Al1 Ga3 N3 Sb1 [Pm] was studied in MACE-MPA-0 (machine-learned potential), where its bulk modulus B equals 56 GPa. Within HSE06, Bi2 Ni1 Pt1 [P$\bar{3}$m1] is found to have a bulk modulus B of 110 GPa. Within MACE-MPA-0+D3(BJ) (machine-learned potential), Sc2Se3 [C2/m] is found to have a bulk modulus B of 54 GPa. Ti2TaAl5 [Pmmm] was studied in PET-OMAD-S (machine-learned potential), where its bulk modulus B equals 118 GPa.